Cr2ScMnSe6 (space group R3, #146); r2SCAN; N(E_F) 0.37 per eV per atom
Al3PdRh2Hf3 (space group P-62m, #189); r2SCAN; ΔE_f -0.88 eV atom⁻¹
C26H32N10NiS2 (space group P-1); r2SCAN+rVV10 shifted to the HSE06 gap; principal refractive index at 589 nm (22° from a) 1.64; principal refractive index at 589 nm (axis inclined 62° to c) 1.72; refractive index at 589 nm in a direction 32° from the b axis 1.82
AuPt2Mg6 (space group P-3m1, #164); r2SCAN; absorption cross section per particle volume (C_abs/V) for a small sphere immersed in water, 400 to 700 nm 21 μm²/μm³; absorption cross section per particle volume (C_abs/V) for a small sphere immersed in water, 700 to 1350 nm 3.1 μm²/μm³
AgAuIn2Se4 (space group I-42m); r2SCAN+rVV10; Im ε_inter at ħω = 0.5 eV 3.8; Im ε_inter at ħω = 0.75 eV 3.5; Im ε_inter at ħω = 1 eV 3.4; Im ε_inter at ħω = 1.25 eV 3.5; Im ε_inter at ħω = 1.5 eV 4.3; Im ε_inter at ħω = 2 eV 5.0
NpTlNaCl6 (space group P-31c, #163); r2SCAN+rVV10; Np-site μ_spin magnitude (incl. SOC) 2.72 μB; total spin magnetic moment with spin-orbit coupling 2.87 μB per formula unit
BiCaF5 (space group P21/c, #14); r2SCAN shifted to the HSE06 gap; direct absorption edge (α = 1 μm⁻¹) 6.56 eV; computed absorption edge offset above E_g 0.53 eV; direct absorption edge (α = 10 μm⁻¹) 6.99 eV; optical absorption coefficient for vertical transitions at a wavelength of 589 nm 0.00 per μm; maximum theoretical PV efficiency for a 0.5-micrometer-thick absorber (direct absorption only) 0.0 %
LuCuS2 (space group P3m1); r2SCAN; electron effective mass in the ab plane 0.56 m_0; effective electron mass in the c direction 2.3 m_0
ZnPt2MgBa (space group I-4m2, #119); r2SCAN; absorption cross section per particle volume (C_abs/V) for a small sphere immersed in water, 400 to 700 nm 19 μm²/μm³; absorption cross section per particle volume (C_abs/V) for a small sphere immersed in water, 700 to 1350 nm 7.6 μm²/μm³
NiCdBaF6 (space group P-31c, #163); HSE06; magnitude of the largest Ni magnetic moment within atomic spheres 1.76 μB
Bi2RaO4 (space group C2/m, #12); r2SCAN+rVV10; average Ra Bader charge 1.64 e; average Bi Bader charge 1.75 e; average O Bader charge -1.28 e
Pt3Na4O8 (space group R-3m, #166); HSE06; computed minimum direct energy gap 2.85 eV; computed E_gap with SO coupling 2.92 eV; computed lowest direct bandgap including spin-orbit interaction 2.92 eV
Na2Mg5P4O16 (space group P-1, #2); r2SCAN; mean atoms-in-molecules (AIM) basin volume for Na 8.2 Å3; mean atoms-in-molecules (AIM) basin volume for Mg 4.8 Å3; mean atoms-in-molecules (AIM) basin volume for P 2.7 Å3; mean atoms-in-molecules (AIM) basin volume for O 15.7 Å3
Sn2In3Mg (space group Cmmm, #65); r2SCAN; crystal density 6.57 g/cm^3
In2AgBa4 (space group I4/mmm, #139); r2SCAN; In 5p electron count per atom (filled states) 3.1; indium 5p band centre (filled states only, Fermi level at zero) -0.82 eV
Au4Sb (space group Imma, #74), 121Sb Mössbauer spectrum; r2SCAN; Sb Mössbauer isomer shift with respect to InSb -4.66 mm/s; Sb quadrupole interaction eQV_zz 2.98 mm/s; principal component of the electric field gradient at the antimony site -6.79 ×10²¹ V/m²; asymmetry parameter of the electric field gradient at Sb 0.23